{"formula": "the Σ5 (001) twist grain boundary in rock-salt HfN", "xc": "r²SCAN", "shortest Hf–Hf interatomic distance [Å]": 2.96, "shortest Hf–N separation [Å]": 2.07, "shortest N–N interatomic distance [Å]": 2.85}